Calculated properties

Within r2SCAN+rVV10, the reaction Mo(CO)6 → Mo(CO)5* + CO at a full inhibitor layer of acetic acid (bound by AcOH + OH* → C2H3O2* + H2O; 3.4 per nm²), less one molecule per cell, on amorphous SiO2 with 4.1 OH per nm² (1.45 nm² cell) (remark: one patch of a glass that a learned potential made; the slab has a lower form) is found to have a reacting Mo-O distance at the transition state of 2.91 Å and a reacting Mo-C distance at the transition state of 3.18 Å.